Calculated properties

crystal, system, method, remark, lower limit of log10 of the uptake rate on Mo(110) over that on Si3N4 (250 °C), lower limit of log10 of the uptake rate on Mo(110) over that on Si3N4 (350 °C), upper limit of log10 of the uptake rate on Mo(110) over that on Si3N4 (250 °C), upper limit of log10 of the uptake rate on Mo(110) over that on Si3N4 (350 °C)
pristine Mo(110) compared with an amorphous Si3N4 surface carrying 4.3 NH2 and 4.3 NH groups per nm², "initial uptake of bis(tert-butylimido)bis(dimethylamido)molybdenum after the inhibitor bis(dimethylamino)dimethylsilane (100 Pa; a layer with a one-molecule gap in each cell wherever it stays), under 10 Pa of precursor", transition-state theory on r2SCAN+rVV10 (no better than guessing on published processes), "this method missed its lab check on sticking probabilities; first steps on ideal surfaces, not a film's selectivity; one patch of a glass that a learned potential made; the limits are for a further step that takes 1 s or no time; the slab has a lower form; this approach missed its lab check on selectivity; uptake on Mo(110) is rough", 3.0, 0.3, 5.5, 6.0